Computed values

- TiCu3 [P63/mmc, #194]: MVS density of states within about 0.4 eV of the Fermi level 0.894 states/eV per atom
- GaB4P4Sb [Imm2], neutral B vacancy (site 3 of 4), 50-atom cell: HSE12s density of states within about 0.4 eV of the Fermi level 0.117 states/eV per atom
- Sc2CoAl8 [P4/mmm, #123]: r²SCAN+rVV10 density of states within about 0.4 eV of the Fermi level 0.304 states/eV per atom
- 6R-TaSe2 [R3m], Hf substituting for Ta (site 2 of 2), 12.5% Hf: r²SCAN+rVV10 (remark: doubtful: the cells may differ in a second way, such as a distortion that only some of them made, so their differences needn't come from the stated change) density of states within about 0.4 eV of the Fermi level 0.466 states/eV per atom
- AlB2-type ZrB2, vanadium-on-Zr substitution, 1/8 substitution: TM density of states within about 0.4 eV of the Fermi level 0.178 states/eV per atom
- Hf2WPt [Cmmm, #65]: PBEsol density of states within about 0.4 eV of the Fermi level 0.648 states/eV per atom, shear modulus (Hill average) 70.65 GPa, Young's modulus (Hill average) 189.1 GPa, Poisson's ratio (Hill average) 0.339, longitudinal speed of sound in a polycrystal 4.099 km/s, transverse speed of sound in a polycrystal 2.025 km/s
- Ca2ZnGa4Al3 [P-4m2, #115]: PBEsol density of states within about 0.4 eV of the Fermi level 0.235 states/eV per atom
- Pd2Ni2AgIn5 [P3m1, #156], neutral Ni vacancy (site 2 of 2), 30 atoms per supercell: r²SCAN+rVV10 density of states within about 0.4 eV of the Fermi level 0.400 states/eV per atom
- La3Pt2 [R-3], Sr substituting for La (10-fold site), 1 in 18: r²SCAN+D3(BJ)-ATM density of states within about 0.4 eV of the Fermi level 0.884 states/eV per atom
- Mg2VO4 [Fd-3m, #227], Al-on-Mg substitution, 1/8 substitution: HSEsol (remark: doubtful: the average over energy may be far from the value at the Fermi level itself, and can even change the other way) density of states within about 0.4 eV of the Fermi level 0.075 states/eV per atom, spin polarisation near the Fermi level 100 %
- BaIrIn4 [Pmma, #51], Pb-on-In substitution (next to 2 Ir), 1/16 substitution: mBEEF density of states within about 0.4 eV of the Fermi level 0.298 states/eV per atom
- AgBF5 [P4/n, #85], O-on-F substitution (2-fold site), 5% O-doped: r²SCAN-L density of states within about 0.4 eV of the Fermi level 0.274 states/eV per atom
- Sr2Au3Ga4Sb [C222, #21]: PBEsol density of states within about 0.4 eV of the Fermi level 0.382 states/eV per atom
- Cr2B [I4/mcm, #140], C-on-B substitution, 1/8 substitution: optB88-vdW density of states within about 0.4 eV of the Fermi level 0.857 states/eV per atom
- TaCuGa2 [P4/mmm], Nb substituting for Ta, 1 in 8: HSE06 density of states within about 0.4 eV of the Fermi level 0.169 states/eV per atom
- infinite-layer SrCuO2: PBEsol+SOC density of states within about 0.4 eV of the Fermi level 0.220 states/eV per atom